Simulation summary

r2SCAN, harmonic gives Ca3MgHf2Zr2O12 in P4_2/n a lowest Γ-point optical phonon frequency (r2SCAN, negative if imaginary) of -109 cm-1, a max. phonon frequency at q = 0 (r2SCAN, without NAC) of 792 cm-1, a r2SCAN frequency of the softest cell-doubling mode (imaginary shown as negative) of -98 cm-1, a r2SCAN most negative phonon frequency (0 if no imaginary modes) of -109 cm-1 and a maximum phonon frequency (r2SCAN) of 792 cm-1.